First-principles data

Compound & Symmetry & Method & Remark & Result \\
\hline
Ca$_2$Fe$_2$Ge$_2$C & C2/m, monoclinic & HSE06 & - & volume per atom 16.4 A^3/atom \\
InBi & F-43m & TM & doubtful & energy relative to the P4/nmm phase 165.8 meV atom⁻¹ \\